Compound; Symmetry; System; Functional; Remark; Result; experimental value
ZrTe2; P63mc; -; optB88-vdW; -; near-Fermi-level density of states (DOS, window half-width ≈ 0.2 eV) 0.319 states/eV per atom; -
fluorite-type SiO₂; -; -; r2SCANh; -; calculated band gap 3.5 eV; SiO2 (quartz, P3121): band gap 9.0 eV (approximate)
trigonal Hf₂CoCu₃Al₂; P3m1; -; r2SCAN+rVV10; -; near-Fermi-level density of states (DOS, window half-width ≈ 0.2 eV) 0.481 states/eV per atom; -
rhombohedral AgBC₄PN₃; R3m; -; PBE0-1/3; -; calculated E_g (direct) 6.594 eV; -
tetragonal CsRbReO₄; I-4; -; LDA; -; mean atomic volume 26 Å3/atom; -
tetragonal Sr₂PtAuAl₁₂; I4/mmm; -; r2SCAN+SOC; -; heat of formation -0.5 eV per atom; -
orthorhombic Zr₂NiSi₂; Immm; constrained to the Zr₂PdSi₂ lattice; r2SCAN; -; near-Fermi-level density of states (DOS, window half-width ≈ 0.2 eV) 0.751 states/eV per atom; -
rhombohedral Pb₂ScBiO₆; R-3; -; optPBE-vdW; doubtful; hole effective mass (harmonic mean over directions) 1.559 m_e; -
monoclinic Ca₂Pt₂In; C2/c; -; SevenNet-0 (machine-learned potential); -; mean atomic volume 23 Å3/atom; -
orthorhombic CoPt₃Ni₄; Imm2; +1% (100) biaxial strain; r2SCAN; -; calculated band gap 0.0 eV; -
LiCdBN2; I-4m2; on the lattice of LiMgBN2; AM05+U; -; "hole effective mass (harmonic mean over directions) 0.859 m_e; C11 133.4 GPa; C12 148.3 GPa; C13 147.3 GPa; C33 206.4 GPa"; -
triclinic C₂₈H₁₄Br₂N₄; P-1; -; LDA; doubtful: the gap is so narrow that the bands may be crossed or inverted; calculated band gap 0.1 eV; -
Ir2Ni2Ge3Si; Pm; +3% biaxial strain in the (010) plane, other dimensions held; LDA; -; calculated band gap 0.0 eV; -
foordite Nb₂SnO₆; -; -; r2SCAN; -; heat of formation -2.6 eV per atom; -
Mo10B4AsP; I422; +2% uniaxial strain along [100], other dimensions held; PET-OMAD-S (machine-learned potential); -; "E_strained − E_unstrained 5.762 meV atom⁻¹; uniaxial stress σ (positive in tension) 7.319 GPa"; -
trigonal Pb₄Mg₂Se₅Te; P-3m1; -; HSE06; -; "lattice parameter a 4.244 Å; unit cell dimension c 21.01 Å; calculated density 7.092 g/cm^3; average nearest-neighbor distance ⟨d_NN⟩ 2.978 Å; shortest Se–neighbor distance in the first coordination shell 2.833 Å; largest Se–ligand distance in the first coordination shell 3.091 Å"; -